First-principles data

Within PBEsol, a neutral Ca vacancy in Ca2Pt3PdGe4 (P-4m2) (30-atom cell) (remark: doubtful: it relaxed to a cell whose proportions differ from the given one's by over 8%) is found to have a D(E) averaged from about 0.4 eV below to about 0.4 eV above E_F of 0.486 states/eV per atom.